{"formula": "β-Si₃N₄(0001) covered with NH₂ (6.0 nm⁻²) and NH (6.0 nm⁻²)", "case": "band of the scissor of NH2 bonded to Hf and Si (3 modes per cell) at the reacting site after the step N-H* + HfI4 → N-HfI3* + HI, 1.5 nm² supercell", "xc": "DFT (PBEsol)", "remark": "not checked against measurements; the product may have lower forms; rough, from few k-points", "in-plane infrared intensity I_x + I_y per cell [km/mol]": 40}
{"formula": "adsorbate-free amorphous InGaZnO₄", "case": "band of the antisymmetric deformation of CH3 bonded to Ga (2 modes per cell) at the reacting site after the step AlMe2* → AlMe* + Me* (earlier: AlMe3 monomer dissociates at its bond to Me), 1.2 nm² supercell", "xc": "DFT (PBEsol)", "remark": "not checked against measurements; one small patch, and a learned potential made the glass; the product may have lower forms", "IR intensity per cell from the dynamic dipole normal to the surface [km/mol]": 0.9}
{"formula": "Si(100)-(2×1):H,NH₂ (one of each per dimer, NH₂ at the same end of every dimer in a row)", "case": "band of the N-C stretch of CH2 bonded to C and N (mixed with the N-C stretch of CH3 bonded to N; the higher in wavenumber of 2 such; 3 modes per cell) at the reacting site after the step N-H* + Hf(NEtMe)4 → N-Hf(NEtMe)3* + HNEtMe, 1.2 nm² supercell", "xc": "rev-vdW-DF2", "remark": "not checked against measurements; the product may have lower forms", "IR intensity per cell from the dynamic dipole normal to the surface [km/mol]": 9.2}
{"formula": "amorphous SiO2 with 4.1 OH per nm²", "case": "band of the Si-O stretch of OH bonded to Si (mixed with the bend of OH bonded to Si; motion of the slab's own bonds; the higher in wavenumber of 2 such; one mode per cell) at the reacting site before the step O-H* + Si(nPr)(OMe)3 → O-Si(OMe)3* + C3H8, 1.5 nm² cell", "xc": "r²SCAN+rVV10", "remark": "not checked against measurements; one small patch, and a learned potential made the glass", "IR intensity per cell from the dynamic dipole normal to the surface [km/mol]": 1.9}